First-principles data

CrPbS2 [P4/nmm, tetragonal] | mBEEF (remark: doubtful: it includes the strain energy of another functional's geometry) | enthalpy of formation: -0.5 eV per atom
Au2CuIn [Fm-3m, cubic] | r2SCAN-L (remark: doubtful: it includes the strain energy of another functional's geometry) | enthalpy of formation: -0.1 eV per atom